Simulation summary

When HfCl4 adsorbed on a full inhibitor layer of 1,2,4-triazole (bound by triazole → C2H3N3*; 3.8 per nm²) on pristine Ru(0001) (lateral cell area: 1.57 nm²) is calculated with r²SCAN+rVV10 (remark: not checked against measurements), the molecular adsorption energy (negative if bound) is -2.68 eV.

We ran ωB97M-V//r²SCAN+rVV10 on Si3H8 adsorbed on a-SiO2 in the dried state (surface concentration of free OH: 1.4/nm²) with Si sites that are strained and exposed (lateral cell area: 1.45 nm²) (remark: not checked against measurements; one patch of a glass that a learned potential made; the slab has a lower form) and found that its molecular adsorption energy (negative if bound) is -0.66 eV.

When octylphosphonic acid adsorbed on bare Cu(111) (1.48 nm² cell) is calculated with r²SCAN+rVV10 (remark: crowded by its periodic images), the molecular adsorption energy (negative if bound) is -1.86 eV.

We ran HSE06-D3(BJ)//r²SCAN+rVV10 on MoCl5 adsorbed on a full inhibitor layer of (dimethylamino)trimethylsilane (bound by SiMe3(NMe2) + H* → SiC3H9* + C2H7N; 3.9 per nm²), less one molecule per cell, on amorphous Ta2O5 surface with an OH density of 4.7 nm⁻² (lateral cell area: 1.27 nm²) (remark: not checked against measurements; one patch of a glass that a learned potential made; the slab has a lower form) and found that its molecular adsorption energy (negative if bound) is -0.68 eV.

When tetrakis(dimethylamido)titanium adsorbed on pristine Mo(110) (lateral cell area: 1.12 nm²) is calculated with optB88-vdW//r²SCAN+rVV10 (remark: not checked against measurements), the molecular adsorption energy (negative if bound) is -3.11 eV.

We ran optB88-vdW//r²SCAN+rVV10 on dicarbonyl(methylcyclopentadienyl)(nitrosyl)molybdenum adsorbed on amorphous Al2O3 with 7.2 OH per nm² (1.11 nm² cell) (remark: not checked against measurements; one patch of a glass that a learned potential made; the slab has a lower form) and found that its molecular adsorption energy (negative if bound) is -1.22 eV.

We ran rev-vdW-DF2//r²SCAN+rVV10 on HfCl4 adsorbed on a full inhibitor layer of benzotriazole (bound by benzotriazole + NH2* → C6H4N3* + NH3; 3.4 per nm²), less one molecule per cell, on amorphous Si3N4, surface groups: 4.3 NH2/nm² + 4.3 NH/nm² (lateral cell area: 1.16 nm²) (remark: not checked against measurements; one patch of a glass that a learned potential made; the slab has a lower form) and found that its molecular adsorption energy (negative if bound) is -1.07 eV.

When bis(cyclopentadienyl)dihydridomolybdenum adsorbed on amorphous TiO2 with 4.1 OH per nm² (1.46 nm² cell) is calculated with rev-vdW-DF2//r²SCAN+rVV10 (remark: not checked against measurements; one patch of a glass that a learned potential made), the molecular adsorption energy (negative if bound) is -1.21 eV.

When bis(tert-butylimido)bis(dimethylamido)molybdenum adsorbed on a full inhibitor layer of pyridine (bound by pyridine → C5H4N* + ½ H2; 4.7 per nm²), less one molecule per cell, on pristine W(110) (lateral cell area: 1.48 nm²) is calculated with r²SCAN+rVV10 (remark: not checked against measurements), the molecular adsorption energy (negative if bound) is -1.23 eV.

When MoOF4 adsorbed on a full inhibitor layer of acetylacetone (enol) (bound by Hacac → C5H7O2* + ½ H2; 3.4 per nm²), less one molecule per cell, on TiN (100), bare (lateral cell area: 1.78 nm²) is calculated with optB88-vdW//r²SCAN+rVV10 (remark: not checked against measurements; its electronic state is in doubt), the molecular adsorption energy (negative if bound) is -3.18 eV.

When (dimethylamino)trimethylsilane adsorbed on amorphous HfO2 surface with an OH density of 6.7 nm⁻² (lateral cell area: 1.19 nm²) is calculated with optB88-vdW//r²SCAN+rVV10 (remark: not checked against measurements; one patch of a glass that a learned potential made), the molecular adsorption energy (negative if bound) is -1.18 eV.

We ran optB88-vdW//r²SCAN+rVV10 on tricarbonyl(trimethylenemethane)ruthenium adsorbed on a full inhibitor layer of ethanol (bound by EtOH → C2H5O* + ½ H2; 5.4 per nm²), less one molecule per cell, on pristine Co(0001) (lateral cell area: 1.47 nm²) (remark: not checked against measurements; the reference layer relaxed to a lower form) and found that its molecular adsorption energy (negative if bound) is -0.64 eV.